| compound | space group | case | functional | remark | result |
|---|---|---|---|---|---|
| non-crystalline In–Ga–Zn oxide with [In]:[Ga]:[Zn] = 2:1:3 | - | In atom (bonded to 5 O; 2.99 Å from the defect) at an O vacancy (charge +2; the missing O was bonded to 1 In, 1 Ga and 2 Zn; nearest metals Zn at 2.1 Å, Zn at 2.1 Å, In at 2.4 Å, Ga at 2.6 Å and In at 3.0 Å) | HSE06 on r²SCAN geometries | such values missed their lab check, which had only other elements; a learned potential made the glass; the sign means little, as η is near 1 | QCC C_Q for In-115 -148 MHz |
| (101) surface of α-cristobalite SiO2 with 4.9 Q³ silanols/nm² | - | band of the Hf-Cl stretch of Cl bonded to Hf (the lower in wavenumber of 2 such; one mode per cell) at the reacting site after the step O-HfCl3* + N2H4 → O-HfCl2(NHNH2)* + HCl (earlier: HfCl4 binds at O-H and loses Cl as HCl), cell area 1.6 nm² | rev-vdW-DF2 | the product may have lower forms | ⟨d⟩ of the stretching bonds 2.422 Å |
| H-elimination step cyclo[C(CH3)CH2CH2CH2CH2]* → cyclo[C(CH3)CH2CH2CH2CH]* + H* on an Rh(111) slab | - | - | rev-vdW-DF2 | - | TS C···H distance (bond cleavage) 1.18 Å; ν‡ (magnitude of the imaginary frequency, fixed slab) 106 cm^-1; net QTAIM charge on the adsorbate in the transition state 0.04 e; zero-point vibrational energy correction to the forward reaction barrier -0.04 eV |
| amorphous In-Ga-Zn oxide (In:Ga:Zn = 1:3:6) | - | In atom (bonded to 5 O at 2.04 to 2.25 Å), defect-free, quenched sample 4 | r²SCAN with semicore states | such values missed their lab check, which had only other elements; a learned potential made the glass | QCC C_Q for In-115 276 MHz |
| coincidence interface of Ru(0001) with Al-terminated α-Al2O3(0001) | - | coincidence-site match of 3:1 surface cells, θ = 30°, Al2O3 strain -1.6%, -1.6% | RPBE | not checked against measurements; an idealized interface; its electronic or magnetic state is unsure | work of cleavage in Ru, interfacial layer retained at the interface 5.11 J/m^2 |
| gas-phase reaction Ru(dmbd)(CO)2 + Si(NH2)(OSiH3)3 → RuH(NHSi(OSiH3)3)(dmbd)(CO)2 | - | second reactant: a molecular model of an amino group on oxide; surface modeled: silicon oxynitride; dmbd: 2,3-dimethylbutadiene | transition-state theory with Eckart tunneling on ωB97M-V//ωB97X-D3(BJ) | not checked against measurements | log10 P_rxn (per collision, T = 100 °C, high-pressure limit) -15.5; log10 P_rxn (per collision, T = 200 °C, high-pressure limit) -14.1; log10 P_rxn (per collision, T = 300 °C, high-pressure limit) -13.1; log10 P_rxn (per collision, T = 400 °C, high-pressure limit) -12.4 |
| Si(OEt)4 adsorbed on bare MgO(100) | - | intact molecule, surface coverage 0.71 nm^-2 | r²SCAN+rVV10 | - | E_def(surface) 0.71 eV; molecular deformation energy on adsorption 3.89 eV; adsorbate-surface interaction energy E_int at the adsorbed geometry -6.77 eV; nonlocal correlation contribution to the adsorption energy (dispersion) -0.81 eV |
| reaction of NbBr5 with Si2H6 to form Nb(SiH3)Br4 and SiH3Br in the gas phase | - | - | CCSD(T)//ωB97X-D3(BJ) | not checked against measurements | H(products) − H(reactants) at 298 K 1.0 kJ mol⁻¹ |
| isolated HfO2(011) slab of 5 cation layers cleaved from the bulk polar orthorhombic Pmn21 phase | - | clean surfaces, biaxial strain ε = +1.5%, indices of the 3.4 × 5.1 × 3.8 Å bulk cell | r²SCAN+rVV10 | not checked against measurements | interlayer spacing between cation layers 1 and 2 (numbered from the positively polarized surface) 2.881 Å; interlayer spacing between cation layers 2 and 3 (numbered from the positively polarized surface) 2.912 Å; interlayer spacing between cation layers 3 and 4 (numbered from the positively polarized surface) 2.912 Å; interlayer spacing between cation layers 4 and 5 (numbered from the positively polarized surface) 2.881 Å |
| underdense amorphous InGaZnO4 of density 5.53 g/cm³ | - | O atom (bonded to 3 In and 1 Ga at 1.84 to 2.35 Å), pristine structure from quench run 3 | DFT-r2SCAN | such values missed their lab check; a learned potential made the glass | ¹⁷O quadrupolar coupling constant C_Q -3.52 MHz; quadrupolar asymmetry 0.70 |
| α-AlF3(01-12), five-coordinated site | - | reaction Al(THF)* + 3 F* → Al vacancy + AlF3(THF)(g) at a top Al atom (originally bonded to 5 F), 1.92 nm² surface cell | ωB97M-V//r²SCAN+rVV10 | not checked against measurements | ΔE_des of the etch product 5.80 eV |
| gaseous NiO | - | name: nickel monoxide | binary-encounter-Bethe (BEB) theory on Hartree-Fock orbitals with an ωB97M-V threshold | not checked against measurements; its ionization threshold is unsure; Hartree-Fock's electronic state may differ from DFT's | Maxwellian electron-impact ionization rate coefficient at Te = 2 eV 1.5e-16 m³/s; Maxwellian electron-impact ionization rate coefficient at Te = 3 eV 1e-15 m³/s; Maxwellian electron-impact ionization rate coefficient at Te = 5 eV 5.7e-15 m³/s; Maxwellian electron-impact ionization rate coefficient at Te = 10 eV 2.7e-14 m³/s |
| gaseous NiHF⁺ | - | doublet, rearranged, cation of: fluorohydridonickel | ωB97X-D3(BJ) | - | Ni–H distance 2.781 Å; Ni–F distance 2.039 Å; fluorine–nickel–hydrogen angle 14 deg |
| bare Cu(111) vs. a-Al2O3 (7.2 OH/nm²) | - | initial uptake of trimethylaluminium after the inhibitor (dimethylamino)trimethylsilane (100 Pa; a layer with a one-molecule gap in each cell wherever it stays), 10 Pa precursor partial pressure | transition-state theory on optB88-vdW//r²SCAN+rVV10 (no better than guessing on published processes) | r2SCAN+rVV10 missed its lab check on sticking probabilities; first steps on ideal surfaces, not a film's selectivity; one patch of a glass that a learned potential made; the limits are for a further step that takes 1 s or no time; the slab has a lower form; this approach missed its lab check on selectivity | log10 uptake-rate ratio, Cu(111) over Al2O3, at 150 °C (lower bound) -8.7; upper limit of log10 of the uptake rate on Cu(111) over that on Al2O3 at 150 °C 0.0 |
| CH3CH2CH3 adsorbed on NiSi(111) exposing both Ni and Si atoms | - | - | rev-vdW-DF2 | - | change in zero-point energy upon adsorption 0 eV; net atoms-in-molecules (AIM) charge of the adsorbate -0.04 e; Δφ on adsorption at 1.16 nm² per adsorbate -0.14 eV; maximum harmonic vibrational wavenumber of the adsorbate 2999 cm^-1 |
| amorphous Ga2O3 (a-Ga2O3) | - | O atom (bonded to 3 Ga; 3.25 Å from the defect) at an O vacancy (charge 0; the missing O was bonded to 3 Ga; nearest metals Ga at 1.6 Å, Ga at 1.6 Å, Ga at 1.9 Å, Ga at 3.4 Å and Ga at 3.5 Å) | DFT-r2SCAN | such values missed their lab check; a learned potential made the glass | ¹⁷O quadrupolar coupling constant C_Q 5.27 MHz; quadrupolar asymmetry 0.10 |
| layered hexagonal (held flat) ZnO with Be on 50% of the cation sites | - | stress-free, one quasi-random Zn24Be24O48 cell | DFT-PBEsol | not checked against measurements | total energy difference with respect to the wurtzite phase 219.9 meV per formula unit |
| gas-phase ion-pair formation e⁻ + TaMe2 → TaMe⁺ + CH3⁻ + e⁻ | - | - | ωB97M-V//ωB97X-D3(BJ) | not checked against measurements | thermodynamic energy threshold E_thr at 0 K 10.00 eV |
| gas-phase dissociative electron attachment e⁻ + HfMe(NMe2)2 → Hf(NMe2)2 + CH3⁻ | - | - | PBE0-D3(BJ)//ωB97X-D3(BJ) | not checked against measurements | thermodynamic energy threshold E_thr at 0 K 3.13 eV |
| gaseous FeO2 | - | name: iron dioxide | CCSD(T)//ωB97X-D3(BJ) | not checked against measurements; a ground state's spin is unsure | vertical electron affinity EA_v 2.20 eV; AEA 2.48 eV; vertical photodetachment energy of the anion 3.30 eV |
| gallium-doped wurtzite Al0.83Sc0.17N (50% of cation sites) | - | single-domain, fully relaxed Ga24Al16Sc8N48 supercell, one special quasi-random structure | r²SCAN+rVV10 | not checked against measurements | piezoelectric stress coefficient e33 1.42 C/m²; piezoelectric stress coefficient e31 -0.57 C/m²; piezoelectric stress coefficient e15 -0.31 C/m²; effective thin-film piezoelectric coefficient e31,f -1.12 C/m² |
| vapor-phase CHF=CF splitting into neutral C2HF and F fragments | - | parent molecule: 1,2-difluorovinyl radical | CCSD(T)//ωB97X-D3(BJ) | not checked against measurements | BDE(0 K) 2.30 eV |
| Mo | Im-3m | free-standing 0.46 nm thick (111) film, 5 atomic layers | DFT-r2SCAN | - | electronic density of states at the Fermi energy, N(EF) 0.714 states/(eV atom) |
| Cl-atom loss on electron ionization of gaseous ScCl3(CO) (products: ScCl2(CO)⁺ + Cl + 2 e⁻) | - | - | r²SCAN-D4//ωB97X-D3(BJ) | not checked against measurements | thermodynamic energy threshold E_thr at 0 K 11.88 eV |
| h-boron nitride | - | H interstitial neighboring a H interstitial (H(i)–H(i)), at the measured lattice, charge -1, spin 1/2, about C2h symmetry, nucleus: N with 3 B at 1.43 to 1.49 Å, 2.25 Å from the atom with the most spin, mean of 4 alike | DD-PBE0 on HSE06 geometries | this charge is never the stable one | a_iso(¹⁴N) 6.27 MHz; b(¹⁴N) in A∥ = a + 2b 2.07 MHz; ¹⁴N quadrupole coupling constant e²qQ/h -0.36 MHz; net unpaired spin inside the atomic Voronoi polyhedron 0.036 electrons |
| amorphous Ga-Zn oxide (Ga:Zn = 1:1) | - | H atom (neighbours Zn at 1.63 Å (which has 2 O), Zn at 1.64 Å (3 O); nearest O at 2.76 and 2.82 Å) at an O vacancy holding one H (charge 0; as H on metal; the missing O was bonded to 1 Ga and 3 Zn; nearest metals Zn at 1.7 Å, Zn at 2.0 Å, Ga at 2.2 Å, Zn at 2.7 Å and Ga at 3.3 Å) | HSE06 on r²SCAN geometries | not checked against measurements; a learned potential made the glass; this form is never the stable one in HSE06 | ¹H isotropic hyperfine coupling constant 104 MHz; smallest-magnitude principal value of the ¹H hyperfine tensor 101 MHz; ¹H A-tensor principal value (middle by absolute value) 102 MHz; largest-magnitude principal value of the ¹H hyperfine tensor 109 MHz |
| non-crystalline In–Ga–Zn oxide with [In]:[Ga]:[Zn] = 4:1:1 | - | In atom (bonded to 5 O and 1 H; to 6 O without the defect; 1.90 Å from the defect) at an O vacancy holding two H (charge 0; as two H on metals; the missing O was bonded to 2 In, 1 Ga and 1 Zn; nearest metals Ga at 2.0 Å, In at 2.4 Å, Zn at 2.4 Å, In at 2.5 Å and In at 3.2 Å) | HSE06 on r²SCAN geometries | such values missed their lab check, which had only other elements; a learned potential made the glass | QCC C_Q for In-115 184 MHz |
| amorphous Si40C44H60 (SiC:H, [H] = 42 at.%) | - | reaction Si-H + HF → Si-F + H2 of one molecule with one Si-H bond, one bond (r = 1.49 Å) selected for low ETS, attacked Si with r(Si–H) = 1.49 Å and r(Si–C) = 1.86/1.90/1.92 Å, leaving H CN = 1 (Si) | rev-vdW-DF2 on r²SCAN+rVV10 geometries | the same calculation in r2SCAN+rVV10 missed its lab check on reaction energies; the glass is a bond-switching model | E_products − E_reactants (free molecule and empty glass as reactants, byproduct removed to the gas phase) -1.34 eV |
| 4H-SiC | P63mc | Mg on Si's site next to interstitial H, 4H polytype, charge +1, spin 1, on the quasi-cubic site of Si, about Cs symmetry, nucleus: Si with 4 C at 1.86 to 1.88 Å, 1.86 Å from the atom with the most spin, mean of 2 alike | DFT-HSE06 | - | net unpaired spin inside the atomic Voronoi polyhedron 0.004 electrons; integrated s spin density inside the atomic PAW sphere -0.003 electrons; PAW-sphere p spin population of the atom -0.003 electrons; atomic d spin population ρd (PAW sphere) 0.009 electrons |
| C adatom layer on the (10-15) face of ruthenium | - | surface cell area 1.35 nm² | rev-vdW-DF2 | the surface itself rearranges; lies above a mixture of thinner and denser layers in rev-vdW-DF2 | φ (coverage 11.8 nm⁻²) 5.55 eV; mean Bader charge per adsorbate at 11.8 per nm² -0.64 e |
| SiClF3(a) → SiF3(a) + Cl(a) on the Si-terminated (111) face of CoSi2 | - | - | RPBE//rev-vdW-DF2 | - | ETS relative to the gas-phase reactant 1.42 eV |
| HfCl4 adsorption on AlN(10-10) bearing Al–NH2 and N–H terminations, one per top atom | - | intact molecule, surface coverage 1.08 nm^-2 | rev-vdW-DF2//r²SCAN+rVV10 | not checked against measurements | adsorption energy (negative if bound) -1.87 eV |